First-principles data

[DFT-r2SCAN] C (Fd-3m), N on C's site next to O on C's site, charge -1, Cs symmetry, atom: the defect's O, with 2 C as neighbours: angle between two O–C bonds at the central oxygen atom = 130 deg